DFT results

According to r²SCAN, the (201) surface of Ta4NiAl [No. 124] (NM calculation) has a work function φ of 4.1 eV.
According to r²SCAN, the (021) surface of Hf2Ti3Ge4 [Pnma] has a work function φ of 4.1 eV.
At the r²SCAN level, the (111) surface of cubic Laves phase SrPd2 shows a work function φ of 2.5 eV.
According to r2SCAN+rVV10, the (10-1) surface of Sb3Te2S2 [No. 12] has a work function φ of 4.3 eV.
At the r2SCAN+rVV10 level, the (201) surface of EuZn2Sn2 [P4/nmm] shows a work function φ of 3.8 eV.
At the r²SCAN level, the (10-10) surface of Cu3As (copper(I) arsenide) [No. 194] shows a work function φ of 4.8 eV.
According to r²SCAN, the (111) surface of Ti2Rh6B [No. 225] has a work function φ of 5.2 eV.
According to r²SCAN, the (110) surface of Ni2Be [No. 139] has a work function φ of 5.0 eV.
At the r²SCAN level, the (015) surface of MnFe4 [Fmmm] shows a work function φ of 3.7 eV.
According to r²SCAN, the (0001) surface of InRu2O6 [No. 164] has a work function φ of 5.6 eV.
According to r²SCAN, the (021) surface of LaGe2 (lanthanum digermanide) [No. 63] has a work function φ of 3.5 eV.
At the r²SCAN level, the (001) surface of C16 Zr2Ni (NM calculation) shows a work function φ of 4.1 eV.
According to r²SCAN, the (102) surface of FeB-type YCu [Pnma] has a work function φ of 3.2 eV.
According to r²SCAN, the (001) surface of UCoGa5 [No. 123] has a work function φ of 4.3 eV.
At the r²SCAN level, the (111) surface of L21 Ni2MnSn shows a work function φ of 3.8 eV.
At the r²SCAN level, the (203) surface of Ti2TaC3 [Pnma] shows a work function φ of 3.9 eV.
At the r²SCAN level, the (010) surface of MgPtAl2 [No. 63] shows a work function φ of 3.3 eV.
At the r²SCAN level, the (01-18) surface of Al2Ti5N3 [No. 166] shows a work function φ of 3.5 eV.
According to r²SCAN, the (210) surface of LaPd4As2 [P42/mnm] has a work function φ of 3.8 eV.
At the r²SCAN level, the (10-12) surface of TiNbGa [No. 194] shows a work function φ of 4.2 eV.
According to r²SCAN, the (110) surface of B2 ScMg has a work function φ of 3.9 eV.
At the r2SCAN+rVV10 level, the (041) surface of LaGaSn [No. 63] shows a work function φ of 3.1 eV.
According to PBEsol, the (10-12) surface of Zr5Al3N [No. 193] has a work function φ of 4.1 eV.
According to r²SCAN, the (21-31) surface of CaPd2Au3 [No. 191] has a work function φ of 4.5 eV.
According to r2SCAN+rVV10, the (001) surface of Y4Se7 [P-42m] has a work function φ of 5.1 eV.
At the RPBE level, the (110) surface of Pd5B [P21/c] shows a work function φ of 4.6 eV.
At the r2SCAN+rVV10 level, the (210) surface of LaTiBi3 [No. 57] shows a work function φ of 4.1 eV.
According to r²SCAN, the (001) surface of TiPt2Cu [No. 139] has a work function φ of 4.6 eV.
According to PBEsol, the (10-13) surface of YHf2N3 [No. 164] has a work function φ of 2.5 eV.
According to r²SCAN, the (121) surface of AgPd2PtS4 [P42/m] has a work function φ of 5.6 eV.
At the r²SCAN level, the (10-11) surface of Ba3Au2 [R-3] shows a work function φ of 2.5 eV.
According to r²SCAN, the (010) surface of Fe2Co13 [No. 12] has a work function φ of 4.9 eV.